First-principles data

crystal, space group, method, refractive index n_a at 589 nm, refractive index n along [010] at λ = 589 nm, refractive index along the c axis at 589 nm
CdNiO4Pb, Imma, r2SCAN+U shifted to the HSE06 gap, 2.32, 2.39, 2.43